DFT results

At the PET-OMAD-S+D3(BJ) (machine-learned potential) level, Mg2LaZnP3 (P63/mmc) shows a formation energy of -0.78 eV/atom. According to LDA, tetragonal SiZr3O8 (P-4m2) (remark: doubtful: it includes the strain energy of another functional's geometry) has a formation energy of -3.37 eV/atom. At the r2SCAN level, AgPdAu2In (P3m1) (remark: doubtful: it includes the strain energy of another functional's geometry) shows a formation energy of -0.15 eV/atom. At the r2SCAN level, trigonal PbCdSeTe (P3m1) shows a formation energy of -0.48 eV/atom. According to r2SCAN, trigonal Mg3Cd3Se5Te (P3m1) has a formation energy of -1.06 eV/atom. According to vdW-DF, orthorhombic Ti2Pt3 (Cmcm) (remark: doubtful: it includes the strain energy of another functional's geometry) has a formation energy of -0.93 eV/atom. According to PBEsol, monoclinic Sn2InTe4 (P2/m) has a formation energy of -0.20 eV/atom. According to rev-vdW-DF2, trigonal ZrPt2S2Se4 (P-3m1) has a formation energy of -0.81 eV/atom.